Computed values

According to r2SCAN meta-GGA, Zr4RhCu3 (space group R-3m) has a mean Bader basin volume (Zr) of 15.1 Å³, a mean Bader basin volume (Rh) of 24.2 Å³ and a mean Bader basin volume (Cu) of 18.2 Å³.

According to r2SCAN meta-GGA, NbWB2 (space group Amm2) has a mean Bader basin volume (Nb) of 11.8 Å³, a mean Bader basin volume (W) of 14.1 Å³ and a mean Bader basin volume (B) of 8.7 Å³.

At the r2SCAN meta-GGA level, Ba2Mg5Ag3 (space group Ibam) shows a mean Bader basin volume (Ba) of 31.0 Å³, a mean Bader basin volume (Mg) of 16.9 Å³ and a mean Bader basin volume (Ag) of 44.7 Å³.

According to r2SCAN meta-GGA, CuZn7 (space group P-6m2) has a mean Bader basin volume (Cu) of 13.5 Å³ and a mean Bader basin volume (Zn) of 13.6 Å³.

At the r2SCAN meta-GGA level, Li2S2O7 (space group Pnma) shows a mean Bader basin volume (Li) of 3.2 Å³, a mean Bader basin volume (S) of 3.7 Å³ and a mean Bader basin volume (O) of 16.7 Å³.

According to r2SCAN meta-GGA, Pt5InGa (space group P4/mmm) has a mean Bader basin volume (Pt) of 18.4 Å³, a mean Bader basin volume (In) of 12.7 Å³ and a mean Bader basin volume (Ga) of 10.0 Å³.

According to r2SCAN meta-GGA, Zr4InN (space group P2/m) has a mean Bader basin volume (Zr) of 19.4 Å³, a mean Bader basin volume (In) of 27.5 Å³ and a mean Bader basin volume (N) of 12.4 Å³.

At the r²SCAN+rVV10 level, Rb2NaVSe4 (space group Fddd) shows a mean Bader basin volume (Rb) of 30.2 Å³, a mean Bader basin volume (Na) of 10.2 Å³, a mean Bader basin volume (V) of 10.8 Å³ and a mean Bader basin volume (Se) of 45.0 Å³.